Simulation summary

Q: What does r2SCAN+rVV10 give for polar orthorhombic (Pca21) Hf0.5Zr0.5O2 with Sc on 6.25% of the cation sites and compensating vacancies on 1.56% of the O sites (stress-free, one Hf15Zr15Sc2O63 SQS, monodomain, 1 = long axis, 3 = polarization direction with fluorite as the nonpolar reference) (remark: not checked against measurements)?
A: The piezoelectric strain coefficient d33 is -2.0 pm/V, the piezoelectric strain coefficient d31 is -1.9 pm/V, the piezoelectric strain coefficient d32 is -2.5 pm/V, the piezoelectric strain coefficient d15 is -2.2 pm/V, the piezoelectric strain coefficient d24 is 7.8 pm/V and the d33,f (clamped film, along c) is -3.36 pm/V.

Q: What does PBEsol on r2SCAN geometries give for Mo on Ru's site in amorphous Ru46W28N26 (mean over sites) (remark: not checked against measurements; a learned potential made the glass; only 1 site gave a value; sites were chosen for an easy hop of the host's atom)?
A: The E_bind to an adjacent Ru vacancy (> 0 for attraction) is 0.04 eV and the ΔE_a vs Ru self-diffusion, vacancy hop (barrier difference − binding) is -0.59 eV.

Q: What does DFT (r2SCAN) give for an O atom (bonded to 3 In and 1 Zn; 3.11 Å from the defect) at interstitial H (charge -1; as a hydroxyl; nearest metals Zn at 2.2 Å, In at 2.6 Å, Ga at 2.6 Å, In at 2.7 Å and In at 2.8 Å) in non-crystalline InGaZnO4 formed by cooling at 3 kelvin per picosecond (remark: not checked against measurements; a learned potential made the glass; metals trap two of the electrons, and in HSE06 such forms are almost never as stable as charge +1; includes a lasting rearrangement of the glass; without the cell's charged background, about 0.2 eV higher per unit of positive charge; with the core hole its sign may differ)?
A: The initial-state O 1s binding energy relative to the average for oxygen in the defect-free film is 0.15 eV and the initial-state O 1s core-level binding energy shift relative to the same atom in the defect-free structure is -0.40 eV.

Q: What does DFT (LDA) give for tetragonal (P42/nmc) HfO2 with Gd on 12.5% of the cation sites and Ta on 12.5% of the cation sites (stress-free, one quasi-random Hf24Gd4Ta4O64 cell) (remark: the same calculation in r2SCAN+rVV10 missed its lab check; the tetragonal cell is distorted, and is tetragonal only on average)?
A: The average clamped static dielectric constant is 34.3, the ε_min^S (static, smallest principal value) is 26.7, the intermediate principal static κ at fixed strain is 37.3 and the largest principal static ε_r at constant strain is 38.9.

Q: What does harmonic transition-state theory on RPBE//rev-vdW-DF2 give for CNCO* → CN* + CO* on Co(0001)?
A: The log₁₀ of the forward rate constant k_f (s⁻¹) at 200 °C is 4.1, the log₁₀ of the forward rate constant k_f (s⁻¹) at 300 °C is 5.6, the log₁₀ of the forward rate constant k_f (s⁻¹) at 400 °C is 6.6 and the 300 °C reverse rate constant per site at unit coverages, log10(k/s⁻¹) is -0.7.

Q: What does CCSD(T)//ωB97X-D3(BJ) give for the gas-phase ion-pair formation e⁻ + VO2(OH) → VO2⁺ + OH⁻ + e⁻ (remark: not checked against measurements; some of this molecule's thresholds have a large triples correction)?
A: The 0 K thermochemical limit for the reaction is 11.39 eV.

Task: estimate the ωB97M-V/SMD//B3LYP-D4 result for the aqueous cleavage of the Si-Si bond of SiH-Si across the dimer of a nine-atom cage cut from Si(100) and capped with H (a cluster model of silicon) by water (3 additional explicit water molecules, pure water, direct pathway without an adduct) (remark: this method missed its lab check).
Answer: gas-phase electronic contribution to ΔG‡ at 25 °C 106.2 kJ/mol, continuum solvation term of the activation Gibbs energy ΔG‡ at 25 °C -43.7 kJ/mol, zero-point component ΔE_ZPE of the Gibbs activation energy at 25 °C -7.3 kJ/mol, thermal enthalpy part of the Gibbs energy barrier at 25 °C 2.5 kJ/mol and entropy term (-TΔS) of the free energy barrier at 25 °C 39.1 kJ/mol

Task: estimate the rev-vdW-DF2 on r2SCAN+rVV10 geometries result for one Ar atom on free-standing monolayer h-BN with a six-atom hole (one ring) whose 6 rim atoms each carry one H (remark: r2SCAN+rVV10 missed its lab check on the few such cases measured).
Answer: physical adsorption energy (negative = energetically favorable) -0.096 eV

Q: What does transition-state theory on r2SCAN+rVV10 give for the etch step (*O)SiF3 + *Si-F → *O-*Si + SiF4(g) (SiF4 leaving, with a neighbour's F; once the site has reacted with 2 HF) on crystalline SiO2 in the α-cristobalite form, (101) face, with 4.9 F atoms/nm² (simulation cell with a 1.63 nm² cross-section parallel to the surface) (remark: this method missed its lab check on barriers; a lower path may exist)?
A: The log10 of the first-order rate constant k (s⁻¹) for crossing the barrier at 25 °C is -39.0, the log10 of the first-order rate constant k (s⁻¹) for crossing the barrier at 250 °C is -17.2 and the log10 of the first-order rate constant k (s⁻¹) for crossing the barrier at 600 °C is -5.5.

Task: estimate the CCSD(T)//ωB97X-D3(BJ) result for the gas-phase EI fragmentation TaF3Cl + e⁻ → [TaF3]⁺ + Cl + 2e⁻ (remark: not checked against measurements).
Answer: 0 K thermochemical limit for the reaction 12.28 eV

Q: What does ωB97M-V//ωB97X-D3(BJ) give for gaseous IrCp2 (name: bis(cyclopentadienyl)iridium) (remark: not checked against measurements)?
A: The vertical ionization potential is 4.52 eV, the IP_ad is 4.05 eV, the adiabatic electron affinity E_ea is 0.38 eV and the anion vertical detachment energy is 1.31 eV.

Task: estimate the rev-vdW-DF2 result for Pd substituting for one Si atom at a depth of 2.5 Å in Ni/Si-terminated NiSi(111) (indices refer to a cell with b < a < c).
Answer: z(Pd) − z(top atoms of clean surface) -2.19 angstrom, off-site relaxation distance of palladium 0.30 angstrom, distance from the palladium atom to its nearest nickel neighbor 2.54 angstrom, distance from the palladium atom to its nearest silicon neighbor 2.59 angstrom, q_Bader(Pd) -0.38 e and maximum displacement of the host atoms 0.76 angstrom

Task: estimate the hybrid DFT (HSE06) result for a substitutional Sb impurity at the N site in beta-Si3N4 (N site, CN = 3 (Si), d_avg = 1.74 Å, M = 0 μB (q = +4), 1 μB (q = +3)) (remark: it has rearranged away from the named sites; an unsure charge correction; such barriers missed their lab check, and real ones can be far lower).
Answer: classical hole-capture energy barrier from the crossing of the configuration-coordinate curves, initial charge +3 0.18 eV and Marcus barrier for hole capture in charge state +3 0.17 eV

Task: estimate the DFT (r2SCAN) result for the In self-interstitial in cubic InP [No. 216] (charge +1, atom: In with 4 P at 2.69 to 2.70 Å and 6 In at 3.09 to 3.10 Å, part of the defect).
Answer: QTAIM atomic charge of In in the ground state 0.41 e and Bader charge difference Δq of In (defective minus pristine crystal) -0.41 e

Task: estimate the CCSD(T)//ωB97X-D3(BJ) result for the gas-phase EI fragmentation pathway SiF(SH) + e⁻ → [SiF]⁺ + SH + 2e⁻ (remark: not checked against measurements).
Answer: 0 K thermochemical limit for the reaction 11.08 eV

Q: What does transition-state theory on r2SCAN+rVV10 give for the reaction HfCp(NMe2)3 → Hf(C5H5)(NMe2)2* + NMe2* (HfCp(NMe2)3 = (cyclopentadienyl)tris(dimethylamido)hafnium) at a full inhibitor layer of trimethoxy(propyl)silane (bound by Si(nPr)(OMe)3 → SiC5H13O2* + CH2O* + ½ H2; 2.0 per nm²) on W(110) (clean surface) (supercell area 1.48 nm², p_gas = 10 Pa) (remark: not checked against measurements; from a constrained structure, not a true saddle; the inhibitors move aside, over an unknown barrier; with estimated vibrations)?
A: The log₁₀ of the Arrhenius prefactor for the surface reaction starting from the adsorbed state, in s⁻¹, at 250 °C is 8.2 and the log10 of the forward rate constant from the adsorbed state (s⁻¹) at 250 °C is -30.4.

Q: What does r2SCAN + harmonic transition-state theory give for O vacancy near the amorphous Al2O3/amorphous In3GaZn2O8 interface (5.1 Å into the amorphous Al2O3 from interface 2, total charge 0, reaction: the O vacancy + H2 → 2 H on its cations) (remark: one path at one site in one model; only H's modes are counted; no tunnelling; not checked against measurements)?
A: The k_H/k_D for the forward reaction at 125 °C is 2.6, the k_H/k_D for the forward reaction at 400 °C is 2.2, the kinetic isotope effect on the reverse rate constant, k_H/k_D, at 125 °C is 2.6 and the kinetic isotope effect on the reverse rate constant, k_H/k_D, at 400 °C is 1.9.

Task: estimate the DFT (r2SCAN) result for an O atom (bonded to 3 In and 1 Zn; 2.78 Å from the defect) at an O vacancy (charge 0; the missing O was bonded to 3 In and 1 Zn; nearest metals In at 1.8 Å, Zn at 2.4 Å, In at 2.6 Å, In at 2.7 Å and In at 3.0 Å) in amorphous In-Zn oxide (In:Zn = 5:1) (remark: not checked against measurements; a learned potential made the glass; it may ionize in a larger cell; with the core hole its sign may differ).
Answer: initial-state O 1s binding energy relative to the average for oxygen in the defect-free film 0.81 eV and initial-state O 1s core-level binding energy shift relative to the same atom in the defect-free structure 0.43 eV

Q: What does DD-r2SCAN give for a complex of a missing O atom and a substitutional N impurity at the O site in ordered Hf0.5Zr0.5O2 [No. 7] (ordered alloy, lowest-energy configuration for each charge state) (remark: the supercell may bias an open shell's anisotropy; not checked against measurements)?
A: The P_min (q = 0), lowest principal value of the elastic dipole tensor P_ij (P > 0 for expansion) is -3.2 eV, the P_2 (q = 0), elastic dipole tensor eigenvalue with P_1 ≤ P_2 ≤ P_3 (positive for expansion) is 0.9 eV and the elastic dipole tensor, max. principal value (q = 0, > 0 for expansion) is 4.5 eV.

Q: What does scalar-relativistic ωB97M-V give for an isolated system of one neutral fluorine atom and one neutral manganese atom (lowest state found, referenced to the free atoms) (remark: not checked against measurements)?
A: The pair interaction energy at an interatomic distance of 0.125 Å is 10964.1 eV, the pair interaction energy at an interatomic distance of 0.15 Å is 7950.6 eV, the pair interaction energy at an interatomic distance of 0.2 Å is 4527.7 eV, the pair interaction energy at an interatomic distance of 0.25 Å is 2806.9 eV, the pair interaction energy at an interatomic distance of 0.3 Å is 1869.4 eV and the pair interaction energy at an interatomic distance of 0.35 Å is 1310.9 eV.

Task: estimate the r2SCAN+rVV10//rev-vdW-DF2 result for the SiF3(a) → SiF2(a) + F(a) step on the C49-TiSi2(021) slab terminated by Si (bulk cell with a < c < b) (remark: not checked against measurements).
Answer: energy change of the surface reaction, each species adsorbed on its own 0.10 eV

Task: estimate the r2SCAN+rVV10 result for a free-standing slab model of the (110) surface of polar orthorhombic Pmn2_1 HfO2 containing 5 cation layers (+1.5% biaxially strained bare slab, indexed to a 3.4 × 5.1 × 3.8 Å cell) (remark: not checked against measurements).
Answer: bulk-normalized polar displacement at the slab center (component along the bulk polarization) 102 %, in-plane polar displacement of cations relative to anions at the film centre (magnitude) 0.336 angstrom and size of the out-of-plane polar shift between the cation and anion sublattices in the middle of the film 0.000 angstrom

Task: estimate the DLPNO-CCSD(T)/CBS//B3LYP-D4 plus ωB97M-V/SMD solvation with no outer waters result for the aqueous half-reaction [SnCl(OH)3(H2O)2] + 2 H⁺ + 2 e⁻ ⇌ [SnCl(OH)(H2O)2] + 2 H2O (remark: the same calculation in ωB97M-V/SMD missed its lab check; the method's mean absolute error on like measurements is 0.29 V).
Answer: E⁰ vs. standard hydrogen electrode 0.29 V

Task: estimate the CCSD(T)//ωB97X-D3(BJ) result for the gas-phase ion-pair dissociation e⁻ + SO(OH) → S(OH)⁺ + O⁻ + e⁻ (remark: not checked against measurements).
Answer: 0 K thermochemical limit for the reaction 12.93 eV

Task: estimate the r2SCAN+rVV10 result for coherently strained Ti on Ta(110) (1 ML film).
Answer: work function 4.00 eV, closest film–substrate contact to Ta, first film layer 2.75 angstrom, net atomic charge from Bader analysis, per first-layer atom 0.39 e, absolute value of the Hirshfeld-projected spin moment per atom, top layer 1.63 μ_B and first moment of the top layer's d-projected DOS relative to E_F 1.44 eV

Q: What does DFT (r2SCAN) give for Ti3AlC2 [P63/mmc] (r2SCAN structure)?
A: The Fermi velocity averaged over the Fermi surface is 4.48 ×10⁵ m/s.

Task: estimate the HSE06 on r2SCAN geometries result for a Ga atom (bonded to 4 O at 1.83 to 1.91 Å) in amorphous In-Ga-O with In:Ga = 1:2 (pristine, quenched model 2) (remark: such values missed their lab check; a learned potential made the glass).
Answer: ⁷¹Ga NMR quadrupolar coupling parameter C_Q -16.3 MHz

Q: What does r2SCAN+rVV10 give for the etch step (*Si)2(*SiH)GeF + HF(g) + H2O(g) → (*Si)2GeF2 + *SiH2 + H2O(g) (HF breaking the Ge-Si dimer bond, with H2O as the proton's relay; Ge in place of the reacting Si atom) on Si(100)-(2×1):H with one H on each dimer atom (simulation cell with a 1.18 nm² cross-section parallel to the surface)?
A: The ZPE(TS) − ZPE(adsorbed state) is -0.09 eV, the zero-point energy correction to the transition-state energy, relative to the separated reactants is 0.09 eV, the ZPE correction to ΔE_coads of both molecules before reaction is 0.17 eV and the ZPVE correction to ΔE_rxn (separated products relative to separated reactants) is 0.02 eV.

Task: estimate the transition-state theory on rev-vdW-DF2//r2SCAN+rVV10 result for the reaction HfCp(NMe2)3 → C11H22HfN3* + H* (by C-H scission; HfCp(NMe2)3 = (cyclopentadienyl)tris(dimethylamido)hafnium) at a full inhibitor layer of iodoethane (bound by EtI → C2H5* + I*; 2.7 per nm²) on bare Cu(111) (1.48 nm² cell, gas at 10 Pa) (remark: not checked against measurements; a product has no bond to the surface, and might desorb; an unconfirmed saddle; the inhibitors move aside, over an unknown barrier; with estimated vibrations).
Answer: log10 of the back-reaction rate constant in s⁻¹ at 250 °C 11.6

Task: estimate the hybrid DFT (HSE06) result for interstitial H near the interface of Si4O5N2 on Si(001) (5.5 Å into the Si from interface 1, bonded to 2 Si at charge +1, bonded to 1 Si at charge -1, Fermi level at the VBM of Si, against H2 molecules) (remark: one site in one model; not checked against measurements).
Answer: formation energy (q = +1) 0.71 eV and formation energy (q = 0) 1.61 eV

Task: estimate the RPBE + transition-state theory with r2SCAN vibrations result for LaAl2 [No. 227] (Al excess of 0.2 at.%) (remark: the same calculation in r2SCAN missed its lab check on diffusion in compounds; a lower path may exist).
Answer: -d ln D/d(1/k_BT) at 300 °C, D being the net-transport (not tracer) diffusivity of Al 1.53 eV, log₁₀ of the Al diffusivity for net mass transport (not the tracer diffusivity) in cm²/s at 100 °C -27.7, log₁₀ of the Al diffusivity for net mass transport (not the tracer diffusivity) in cm²/s at 300 °C -20.5 and log₁₀ of the Al diffusivity for net mass transport (not the tracer diffusivity) in cm²/s at 400 °C -18.5

Q: What does PBE0-D3(BJ) give for the gas-phase reaction RhCp(CO)(PH3) → RhCp(PH3) + CO (remark: not checked against measurements; a species has a lower, rearranged form)?
A: The bond dissociation enthalpy at 298 K is 245.2 kJ/mol and the entropy of reaction, ΔS_rxn (T = 298 K, P = 1 bar) is 168 J/(mol K).